Simulation summary

Formula, System, Theory, Remark, CBM depth below vacuum [eV]
PbS, sheet, PBE0@PBE, -, 2.3
Mo1 O6 W1, "sheet, -1% biaxial strain in its plane", r2SCAN, doubtful, 7.7